Computed values

Calculations on the oxygen vacancy with an added nitrogen atom near the interface of orthorhombic Hf₀.₅Zr₀.₅O₂(100) deposited on amorphous SiO₂ (0.7 Å beyond interface 1, inside orthorhombic Hf₀.₅Zr₀.₅O₂) with HISS (remark: one site in one model; shallow levels aren't counted; the defect moves or rebonds away from this site; includes a wider rearrangement of the stack; a more oxidized form may be more stable; its depth differs with its charge) yield a lowest-energy charge state with the Fermi level at the valence-band maximum of orthorhombic Hf₀.₅Zr₀.₅O₂ of 5 e.